{"formula": "IrRuZnBa3O9", "sg": "P-3m1", "xc": "r2SCAN", "magnitude of m_s(Ru) with SOC [μB]": 1.39, "magnitude of m_s(Ir) with SOC [μB]": 0.61}
{"formula": "Al10V", "sg": "Fd-3m", "xc": "r2SCAN", "remark": "metallic, and in good metals electrons carry most of the heat", "ratio of bulk to shear moduli (K/G)": 1.85, "longitudinal speed of sound [km/s]": 7.56, "shear sound velocity [km/s]": 4.24, "v_m [km/s]": 4.72, "θ_Debye [K]": 549, "amorphous limit of the lattice thermal conductivity [W/(m K)]": 1.4}
{"formula": "Zr6Sb2P", "sg": "P-62m", "xc": "r2SCAN", "principal EFG component V_zz at the Sb site [×10²¹ V/m²]": 1.58, "Sb quadrupolar asymmetry parameter η_Q": 0.00, "absolute value of the nuclear quadrupole coupling constant of antimony [MHz]": 20.8, "frequency of the uppermost Sb NQR line [MHz]": 6.23, "principal EFG component V_zz at the P site [×10²¹ V/m²]": -2.40, "P quadrupolar asymmetry parameter η_Q": 0.00}
{"formula": "AlRbF4", "sg": "Pmmn", "xc": "HSE06", "computed lowest direct bandgap [eV]": 9.62, "bandgap calculated with spin–orbit coupling (SOC) [eV]": 9.58}
{"formula": "LaFe2GeSi", "sg": "I4mm", "xc": "r2SCAN", "average imaginary part of the interband relative permittivity (800–2500 nm)": 26}
{"formula": "Cr(PO4)F", "sg": "P-1", "xc": "r2SCAN+U shifted to the HSE06 gap", "computed onset energy in excess of the band gap E_g [eV]": 0.00, "optical absorption edge at 10 μm⁻¹ (direct transitions only) [eV]": 1.68, "direct contribution to the absorption coefficient at 589 nm [per μm]": 23, "ideal PCE at 0.5 μm absorber thickness (direct transitions only) [%]": 31.6}
{"formula": "Rh2NiNa2Se6", "sg": "C2/m", "xc": "r2SCAN", "principal EFG component V_zz at the Na site [×10²¹ V/m²]": -0.35, "Na quadrupolar asymmetry parameter η_Q": 0.11, "absolute value of the nuclear quadrupole coupling constant of sodium [MHz]": 0.891, "frequency of the uppermost Na NQR line [MHz]": 0.446, "principal EFG component V_zz at the Ni site [×10²¹ V/m²]": 1.93, "Ni quadrupolar asymmetry parameter η_Q": 0.92}
{"formula": "MnVO3", "sg": "Cmcm", "xc": "r2SCAN+U", "spin splitting between the valence band edges [eV]": 2.35, "energy of the other spin channel's band edge above the conduction band minimum [eV]": 0.64}
{"formula": "Cs2KAlH6", "sg": "Fm-3m", "xc": "r2SCAN", "convex hull distance ΔE_hull [meV/atom]": 0.0, "atomization energy per atom [eV/atom]": 2.33, "volumetric mass density [g cm⁻³]": 3.25}
{"formula": "FeCuYRaO5", "sg": "P4mm", "xc": "r2SCAN+U", "remark": "One compound that might be among its lowest competing phases, Ra14Y7Cu20O42 (structure by analogy, space group P1, with 83 atoms in its primitive cell), went uncalculated, so the energy above the hull may be too low", "convex hull distance ΔE_hull [meV/atom]": 0.0}
{"formula": "AuMg2Ca", "sg": "Cmcm", "xc": "r2SCAN", "average Bader volume of Ca [Å³]": 16.0, "average Bader volume of Mg [Å³]": 14.6, "average Bader volume of Au [Å³]": 50.1}
{"formula": "CoVAs", "sg": "F-43m", "xc": "r2SCAN", "mean Bader charge on vanadium atoms [e]": 1.15, "mean Bader charge on cobalt atoms [e]": -0.46, "mean Bader charge on arsenic atoms [e]": -0.68}
{"formula": "Bi5Se8", "sg": "F-43m", "xc": "r2SCAN+rVV10", "remark": "metallic, and in good metals electrons carry most of the heat", "ratio of bulk to shear moduli (K/G)": 7.12, "longitudinal speed of sound [km/s]": 2.39, "shear sound velocity [km/s]": 0.82, "v_m [km/s]": 0.93, "θ_Debye [K]": 87, "amorphous limit of the lattice thermal conductivity [W/(m K)]": 0.22}
{"formula": "IrW", "sg": "P4/mmm", "xc": "r2SCAN", "ε_2 at 0.5 eV excluding the intraband (Drude) term": 11, "ε_2 at 0.75 eV excluding the intraband (Drude) term": 14, "ε_2 at 1 eV excluding the intraband (Drude) term": 21, "ε_2 at 1.25 eV excluding the intraband (Drude) term": 25, "ε_2 at 1.5 eV excluding the intraband (Drude) term": 28, "ε_2 at 2 eV excluding the intraband (Drude) term": 27}
{"formula": "Al2In2Sr3", "sg": "Immm", "xc": "r2SCAN", "5s-projected electron count per In site in the occupied bands": 1.4, "centre of gravity of the occupied In 5s states with respect to the Fermi energy [eV]": -5.30, "5p-projected electron count per In site in the occupied bands": 2.9, "centre of gravity of the occupied In 5p states with respect to the Fermi energy [eV]": -1.28, "3p-projected electron count per Al site in the occupied bands": 2.6, "centre of gravity of the occupied Al 3p states with respect to the Fermi energy [eV]": -1.89}
{"formula": "GaRh5Mg4", "sg": "P4/mmm", "xc": "r2SCAN", "lightness in the CIE L*a*b* color space": 78, "a* value": 0.00, "CIELAB yellow-blue coordinate b*": 3, "C* value in CIELAB color space": 3}
{"formula": "Sn2ZnIr2RhY3", "sg": "Amm2", "xc": "r2SCAN", "average Bader volume of Y [Å³]": 14.8, "average Bader volume of Rh [Å³]": 22.0, "average Bader volume of Ir [Å³]": 27.9, "average Bader volume of Zn [Å³]": 17.1, "average Bader volume of Sn [Å³]": 22.0}
{"formula": "CoSbS3", "sg": "Pnma", "xc": "r2SCAN shifted to the HSE06 gap", "static refractive index n(0)": 3.64, "ion-clamped dielectric constant": 13.2, "optical constant n at 589 nm": 5.06, "long-wavelength birefringence": 0.170, "birefringence (λ = 589 nm)": 0.597, "optical absorption edge at 1 μm⁻¹ (direct transitions only) [eV]": 1.81}
{"formula": "Ag4K3F12", "sg": "Im-3", "xc": "r2SCAN", "unscreened Drude plasma frequency ħω_p [eV]": 3.64, "lowest plasmon frequency [eV]": 2.96, "width of the transparent region above the plasmon frequency [eV]": 3.35, "localized surface plasmon resonance quality factor −ε_1/ε_2 at 633 nm": 4.2, "opaque-surface solar absorptance α_sol [%]": 27, "T_vis of a 10 nm film [%]": 92}
{"formula": "La4GeSb2Te", "sg": "P2/m", "xc": "r2SCAN+rVV10", "DOS at the Fermi level (SOC included) [per eV per atom]": 0.14}
{"formula": "GaAsO3", "sg": "Pcca", "xc": "r2SCAN", "closest Ga–O contact distance [angstrom]": 1.80, "closest As–O contact distance [angstrom]": 1.83}
{"formula": "InLaAs", "sg": "P4/nmm", "xc": "r2SCAN+rVV10", "wavelength of the reflectance dip [nm]": 640, "reflectance at the dip minimum [%]": 30}
{"formula": "ThH2Po", "sg": "Pmmn", "xc": "r2SCAN", "mean Bader charge on thorium atoms [e]": 2.10, "mean Bader charge on hydrogen atoms [e]": -0.62, "mean Bader charge on polonium atoms [e]": -0.86}
{"formula": "InSrRaSbO6", "sg": "F-43m", "xc": "r2SCAN", "mean Bader charge on radium atoms [e]": 1.61, "mean Bader charge on strontium atoms [e]": 1.66, "mean Bader charge on indium atoms [e]": 2.03, "mean Bader charge on antimony atoms [e]": 3.07, "mean Bader charge on oxygen atoms [e]": -1.39}
{"formula": "Cu2Ca3Sb3", "sg": "Cmcm", "xc": "r2SCAN", "DOS at the Fermi level (SOC included) [per eV per atom]": 0.27}
{"formula": "C2H6AlF4N5", "sg": "Fdd2", "xc": "r2SCAN+rVV10", "c-axis hole effective mass [mₑ]": 5.8, "hole effective mass along a [mₑ]": 18, "b-axis hole effective mass [mₑ]": 34}
{"formula": "Mo2Cu3O9", "sg": "Pnma", "xc": "r2SCAN", "elastic constant C11 [GPa]": 64.9, "elastic constant C12 [GPa]": 45.5, "elastic constant C13 [GPa]": 23.9, "elastic constant C22 [GPa]": 209, "elastic constant C23 [GPa]": 48.1, "elastic constant C33 [GPa]": 80.3}
{"formula": "C8H14ClNO", "sg": "P21", "xc": "r2SCAN+rVV10", "2p-projected electron count per N site in the occupied bands": 3.9, "mean energy of the filled nitrogen 2p states measured from the valence band edge [eV]": -7.74, "3p-projected electron count per Cl site in the occupied bands": 5.7, "mean energy of the filled chlorine 3p states measured from the valence band edge [eV]": -1.45}
{"formula": "Ca3Au9In2", "sg": "Immm", "xc": "r2SCAN", "DOS at E_F [per eV per atom]": 0.29}
{"formula": "Sr2FeGe2O7", "sg": "P21212", "xc": "r2SCAN+U shifted to the HSE06 gap", "computed onset energy in excess of the band gap E_g [eV]": 1.85, "optical absorption edge at 10 μm⁻¹ (direct transitions only) [eV]": 5.69, "direct contribution to the absorption coefficient at 589 nm [per μm]": 0.016, "ideal PCE at 0.5 μm absorber thickness (direct transitions only) [%]": 2.6}
{"formula": "C5H11NO5S", "sg": "P-1", "xc": "HSE06", "computed band gap [eV]": 6.9}
{"formula": "SnZn2Mg8", "sg": "C2/m", "xc": "r2SCAN", "Zn 3d PDOS at E_F (states/eV/Zn atom)": 0.005, "Sn 5s PDOS at E_F (states/eV/Sn atom)": 0.034, "Sn 5p PDOS at E_F (states/eV/Sn atom)": 0.44}